Calculations on a neutral Ge-on-Mn antisite in Y3Mn2Ge7 (P2/m) (24-atom cell, from the pure elements) with GGA-PBEsol yield an E_f of 1.80 eV.
With GGA-PBEsol, we obtain for a Vac(Ag)[0] center (site 2 of 6) in Ag₁₁CuSn₃Sb (Pmm2) (32-atom host supercell, chemical potentials taken from the elemental phases) an E_f of 0.28 eV.
Calculations on a neutral Al-on-Tl antisite in TlAlI4 (P21/c) (24-atom cell, from the pure elements) with GGA-PBEsol yield an E_f of 1.53 eV.
With r2SCAN+D4, we obtain for a Vac(As)[0] center (4-fold site) in Ca₂AgCu₄As₃ (P4̄m2) (30-atom host supercell, chemical potentials taken from the elemental phases) an E_f of 2.46 eV.